DFT results

Measurements on TiAl (P4/mmm) find a formation enthalpy of -72.8 kJ/mol (298 K). At the DFT-PBE level, TiAl in P3̄m1 shows a ΔHf of -0.16 eV/atom.
At the DFT-PBEsol level, ordered AlP₀.₂As₀.₈(010) surface in Cm (t_film = 8.0 Å) shows an electron affinity of 4.38 eV.